DFT results

When Na<sub>2</sub>MnGeO<sub>4</sub> (Pc) is calculated with r2SCAN+U, the nearest-neighbour bond length d(Ge–O) is 1.76 Å, the nearest-neighbour bond length d(Mn–O) is 2.03 Å and the nearest-neighbour bond length d(Na–O) is 2.25 Å.

We ran r2SCAN+U+rVV10 on CaCr<sub>2</sub>F<sub>12</sub> (P-1) and found that its nearest-neighbour bond length d(Cr–F) is 1.71 Å and its nearest-neighbour bond length d(Ca–F) is 2.25 Å.

When Ca<sub>2</sub>Tl<sub>8</sub>Pb (P4/mmm) is calculated with DFT (r2SCAN), the nearest-neighbour bond length d(Tl–Pb) is 3.25 Å, the nearest-neighbour bond length d(Ca–Tl) is 3.39 Å and the d<sub>NN</sub>(Tl–Tl) is 3.39 Å.

We ran DFT (r2SCAN) on LaCuW<sub>2</sub>O<sub>8</sub> (P-1) and found that its nearest-neighbour bond length d(W–O) is 1.75 Å, its nearest-neighbour bond length d(Cu–O) is 1.86 Å and its nearest-neighbour bond length d(La–O) is 2.42 Å.

We ran DFT (r2SCAN) on Ba2SrRuO6 (I4/m) and found that its nearest-neighbour bond length d(Ru–O) is 1.90 Å, its nearest-neighbour bond length d(Sr–O) is 2.40 Å and its nearest-neighbour bond length d(Ba–O) is 2.77 Å.

We ran r2SCAN+U on SrVO<sub>3</sub> (P4/mbm) and found that its nearest-neighbour bond length d(V–O) is 1.84 Å and its nearest-neighbour bond length d(Sr–O) is 2.70 Å.

We ran r2SCAN+rVV10 on Sr<sub>3</sub>SnSe<sub>4</sub> (Pmm2) and found that its nearest-neighbour bond length d(Sn–Se) is 2.86 Å and its nearest-neighbour bond length d(Sr–Se) is 3.08 Å.

When LiCuO (I4/mmm) is calculated with DFT (r2SCAN), the nearest-neighbour bond length d(Cu–O) is 1.84 Å and the nearest-neighbour bond length d(Li–O) is 1.94 Å.

We ran r2SCAN+rVV10 on RbGdSe2 (R-3m) and found that its nearest-neighbour bond length d(Gd–Se) is 2.91 Å and its nearest-neighbour bond length d(Rb–Se) is 3.41 Å.

When Rb<sub>2</sub>AgVS<sub>4</sub> (Fddd) is calculated with r2SCAN+rVV10, the nearest-neighbour bond length d(V–S) is 2.17 Å, the nearest-neighbour bond length d(Ag–S) is 2.50 Å and the nearest-neighbour bond length d(Rb–S) is 3.33 Å.

We ran DFT (r2SCAN) on Ba2Nd2Cu2Ti2O11 (P4/mmm) and found that its nearest-neighbour bond length d(Ti–O) is 1.84 Å, its nearest-neighbour bond length d(Cu–O) is 1.96 Å, its nearest-neighbour bond length d(Nd–O) is 2.48 Å and its nearest-neighbour bond length d(Ba–O) is 2.79 Å.

We ran r2SCAN+U on olivine-type CaMnSiO<sub>4</sub> and found that its nearest-neighbour bond length d(Si–O) is 1.62 Å, its nearest-neighbour bond length d(Mn–O) is 2.17 Å and its nearest-neighbour bond length d(Ca–O) is 2.30 Å.

We ran r2SCAN+U on LaNiB3O7 (Cmme) and found that its nearest-neighbour bond length d(B–O) is 1.40 Å, its nearest-neighbour bond length d(Ni–O) is 1.98 Å and its nearest-neighbour bond length d(La–O) is 2.51 Å.

When Zn<sub>4</sub>MnO<sub>5</sub> (P3m1) is calculated with r2SCAN+U, the nearest-neighbour bond length d(Zn–O) is 1.97 Å and the nearest-neighbour bond length d(Mn–O) is 2.02 Å.

When SrNb<sub>4</sub>O<sub>6</sub> (P4/mmm) is calculated with DFT (r2SCAN), the nearest-neighbour bond length d(Nb–O) is 1.93 Å and the nearest-neighbour bond length d(Sr–O) is 2.78 Å.

When Sc<sub>3</sub>GeS<sub>2</sub> (Immm) is calculated with DFT (r2SCAN), the nearest-neighbour bond length d(Sc–Ge) is 2.66 Å and the nearest-neighbour bond length d(Sc–S) is 2.66 Å.

When YbPdH<sub>3</sub> (Pm-3m) is calculated with DFT (r2SCAN), the nearest-neighbour bond length d(Pd–H) is 1.85 Å and the nearest-neighbour bond length d(Yb–H) is 2.61 Å.

We ran DFT (r2SCAN) on La<sub>2</sub>SiO<sub>4</sub>(CN<sub>2</sub>) (P-1) and found that its nearest-neighbour bond length d(C–N) is 1.22 Å, its nearest-neighbour bond length d(Si–O) is 1.60 Å and its nearest-neighbour bond length d(La–O) is 2.33 Å.

We ran DFT (r2SCAN) on Ruddlesden–Popper NaSmTiO<sub>4</sub> (P4/nmm) and found that its nearest-neighbour bond length d(Ti–O) is 1.75 Å, its nearest-neighbour bond length d(Sm–O) is 2.27 Å and its nearest-neighbour bond length d(Na–O) is 2.29 Å.

When Al<sub>2</sub>VCl<sub>8</sub> (C2/c) is calculated with r2SCAN+U+rVV10, the nearest-neighbour bond length d(Al–Cl) is 2.09 Å and the nearest-neighbour bond length d(V–Cl) is 2.50 Å.

When Cs₂CeI₄Br₂ (#12) is calculated with r2SCAN+rVV10, the nearest-neighbour bond length d(Ce–Br) is 2.76 Å, the nearest-neighbour bond length d(Ce–I) is 3.02 Å and the nearest-neighbour bond length d(Cs–Br) is 3.71 Å.

We ran DFT (r2SCAN) on ThFe<sub>2</sub>SiC (Cmcm) and found that its nearest-neighbour bond length d(Fe–C) is 1.89 Å, its nearest-neighbour bond length d(Fe–Si) is 2.44 Å and its nearest-neighbour bond length d(Th–C) is 2.65 Å.

We ran DFT (r2SCAN) on Ba2NbF8 (Cm) and found that its nearest-neighbour bond length d(Nb–F) is 1.99 Å and its nearest-neighbour bond length d(Ba–F) is 2.61 Å.

We ran r2SCAN+rVV10 on ordered Cs<sub>0.5</sub>Li<sub>0.5</sub>Cl (C2/c) and found that its nearest-neighbour bond length d(Li–Cl) is 2.30 Å and its nearest-neighbour bond length d(Cs–Cl) is 3.46 Å.